Sr2Ir4SnSb3 (C222, No. 21), point defect Ge(Sb) (5-fold site), 1/9 substitution by r2SCAN+D3(BJ) (remark: doubtful: it includes the strain energy of another functional's geometry) => substitution energy 0.0 eV
SnGe2 (I41/amd, No. 141), (001) surface plane, H-terminated 4.5 Å slab by DFT-LDA => calculated smallest direct gap 2.640 eV
Ta3W2Mo2 (P-1, No. 2) by MACE-MPA-0 (machine-learned potential) => volume 17 Å³/atom
VMoMnFeAl (R3m, No. 160) by OFR2 (remark: doubtful: it includes the strain energy of another functional's geometry) => formation energy -0.2 eV/atom
TaNbW2 (P4/mmm) by PET-OMAD-S (machine-learned potential) => lowest optical phonon at the zone centre (negative if imaginary) 111.1 cm⁻¹
CsRbTe3 (Cmc21, No. 36) by DFT-LDA => hole mass (harmonic mean over directions) 1.136 m_e
Ca2PbI6 (P-31m, No. 162) by r2SCAN+D3(BJ) => volume 41 Å³/atom
Mg2SiO4 (Cmc21, No. 36), point defect Pd(Mg) (4-fold site), 1/12 substitution by r2SCAN meta-GGA => calculated widest gap near the Fermi level 1.995 eV, calculated gap between filled and empty levels 1.995 eV [measured: undoped Mg2SiO4 (forsterite, Pnma): band gap = 8.7 eV (300 K, normal-incidence specular reflectance)]